{"compound": "MgHg2CdSe4", "space_group": "I-42m", "method": "r2SCAN+rVV10", "atomic volume [Å³/atom]": 28.1}
{"compound": "BaAuTiTaO₆", "space_group": "F-43m", "method": "HSE06", "theoretical bandgap energy [eV]": 2.07}
{"compound": "Ge₃SiO₈", "space_group": "P-42₁m", "system": "(100) surface", "method": "r2SCAN", "surface energy σ [J/m²]": 1.18}
{"compound": "HgCdSe₂", "space_group": "P-4m2", "method": "r2SCAN+rVV10", "bulk modulus B [GPa]": 54}
{"compound": "AgMgBeAlTe₄", "space_group": "I-4", "method": "DD-RSH-CAM with spin-orbit coupling", "theoretical bandgap energy [eV]": 2.88}
{"compound": "Ba3MgTe2S3", "space_group": "P63/m", "method": "r2SCAN+rVV10", "ρ [g/cm3]": 4.82, "ΔE vs. competing phases [meV per atom]": 26, "atomization energy per atom [eV/atom]": 4.44}
{"compound": "W₂Si₃As₃Se₄", "space_group": "P-6", "method": "TASK", "TASK-calculated energy separation between the lowest direct gap and the fundamental gap [eV]": 0.22}
{"compound": "Li₄Cu₂TaVS₈", "space_group": "P-4m2", "method": "HSE06", "theoretical bandgap energy [eV]": 2.57}
{"compound": "MgBe₂Ti₄N₆", "space_group": "R3m", "system": "(01-18) surface", "method": "r2SCAN", "surface energy σ [J/m²]": 1.67}
{"compound": "BiGeSe3", "space_group": "R3m", "method": "r2SCAN+rVV10", "formation enthalpy [eV/atom]": -0.24}
{"compound": "BaNi₂P₈", "space_group": "I4/mmm", "method": "r2SCAN", "maximum zone-center phonon frequency without the nonanalytic correction [1/cm]": 532, "minimum optical vibrational frequency [1/cm]": -10}
{"compound": "RbWSbO₆", "space_group": "Ima2", "method": "G0W0@r2SCAN (with r2SCAN's spin-orbit coupling added)", "theoretical direct QP gap (G₀W₀+SOC) [eV]": 5.06, "lowest direct bandgap relative to the fundamental bandgap (one-shot GW with spin-orbit interaction) [eV]": 0.12}
{"compound": "Tl₂Pb₂Cu₂GeSiO₈", "space_group": "P2₁", "system": "temperature: 300", "method": "Boltzmann equation in the hybrid HSE06", "remark": "relaxed again to a volume 9% larger than its try's", "HSE06-BTE ⟨κ_l⟩ at 300 K [W/mK]": 0.44, "HSE06-BTE phonon thermal conductivity at 300 K, minimised over all directions [W/mK]": 0.25, "lattice thermal conductivity anisotropy ratio κ_max/κ_min at 300 K (BTE, HSE06)": 2.58, "average frequency-normalised phonon broadening at 300 K at the HSE06 level [%]": 6.1, "relative coherence contribution to the lattice thermal conductivity at 300 K (HSE06) [%]": 49}
{"compound": "LaGaN2", "space_group": "Pmmn", "method": "r2SCAN", "formation enthalpy [eV/atom]": -0.99}
{"compound": "BeAl₂SiN₄", "space_group": "I-4", "system": "temperature: 300, grain: 20", "method": "r2SCAN+rVV10", "lattice thermal conductivity along the c axis at 300 K (BTE, r2SCAN) [W/mK]": 129.92}
{"compound": "Pb3W2O9", "space_group": "C2", "method": "r2SCANh", "atomic volume [Å³/atom]": 14.5}
{"compound": "Hf₄TaCuSn₃", "space_group": "P-31m", "method": "r2SCAN", "formation enthalpy [eV/atom]": -0.37}
{"compound": "Zn₃Te₂S", "space_group": "Cmc2₁", "system": "(310) surface", "method": "r2SCAN", "surface energy σ [J/m²]": 0.33}
{"compound": "HgIn₂S₄", "space_group": "Fd-3m", "method": "r2SCAN+rVV10", "formation enthalpy [eV/atom]": -0.65}
{"compound": "Ni4Be8Ge", "space_group": "I4/m", "method": "r2SCAN", "ρ [g/cm3]": 5.38, "ΔE vs. competing phases [meV per atom]": 68, "atomization energy per atom [eV/atom]": 4.33, "density of states at the Fermi level [per eV per atom]": 0.21}
{"compound": "LaGeAsO6", "space_group": "P312", "method": "HSE06", "formation enthalpy [eV/atom]": -2.19}
{"compound": "Cu₂MgO₃", "space_group": "Pmmn", "method": "Boltzmann equation in the hybrid HSE06", "κ_C/(κ_P + κ_C) at 300 K (phonon BTE, HSE06) [%]": 2.08, "phonon ⟨Γ/ω⟩ at 300 K (HSE06, BTE) [%]": 1.67}
{"compound": "As₂TeS", "space_group": "Imm2", "method": "r2SCAN+rVV10", "magnetic moment [μB per atom]": 0.00}
{"compound": "Sn₃TeS₅", "space_group": "P31m", "method": "r2SCAN+rVV10", "magnetic moment [μB per atom]": 0.00}
{"compound": "CuZnO₂", "space_group": "P4₂/mmc", "method": "r2SCAN+U", "bulk modulus B [GPa]": 154}
{"compound": "CaNd3Te4", "space_group": "Pm-3m", "method": "r2SCAN", "bulk modulus B [GPa]": 57}
{"compound": "AlZr₄N₃", "space_group": "P6₃/mmc", "system": "non-spin-polarized", "method": "r2SCAN", "formation enthalpy [eV/atom]": -1.59}
{"compound": "LaScNi₂Bi₂", "space_group": "P-4m2", "system": "temperature: 300, bands: hse06, doping: 20", "method": "Boltzmann transport with scattering in proportion to the density of states (r2SCAN's bands fitted to HSE06's, with spin-orbit coupling)", "Seebeck coefficient α with DOS-proportional scattering at an n-type carrier density of 10²⁰ cm⁻³ and 300 K [μV K⁻¹]": -172, "Seebeck coefficient at 300 K and a hole concentration of 10²⁰ cm⁻³ (scattering rate proportional to the DOS) [μV K⁻¹]": 41}
{"compound": "CdI2-type GeTe₂", "system": "(20-21) surface", "method": "r2SCAN+D4", "work function Φ [eV]": 4.80}
{"compound": "Sb₈Se₃", "space_group": "R-3m", "method": "r2SCAN+D4", "bulk modulus B [GPa]": 35}
{"compound": "BeAl₂CSe₂", "space_group": "I-4m2", "system": "temperature: 300", "method": "r2SCAN", "r2SCAN Boltzmann-transport lattice thermal conductivity κ_l along the best-conducting direction at 300 K [W/mK]": 58.46, "isotopically pure average lattice thermal conductivity at 300 K (r2SCAN, BTE) [W/mK]": 58.09, "four-phonon contribution to the total scattering rate of heat-carrying phonons at 300 K (BTE, r2SCAN) [%]": 4.2, "r2SCAN BTE mean free path Λ_50 at 50% thermal conductivity accumulation at 300 K [nm]": 153.7, "a-axis lattice thermal conductivity at 300 K (r2SCAN, phonon BTE) [W/mK]": 58.46, "r2SCAN lattice thermal conductivity κ_L in the b direction at 300 K from the phonon Boltzmann equation [W/mK]": 58.46}
{"compound": "Bi₂ZrO₄S", "space_group": "P4/mmm", "method": "HSE06", "theoretical minimum direct band gap [eV]": 2.15, "ρ [g/cm3]": 8.49, "ΔE vs. competing phases [meV per atom]": 50}